First-principles data

## C13H11CdCl2NO5 (P21)
HSE06 results
theoretical band gap E_g: 4.1 eV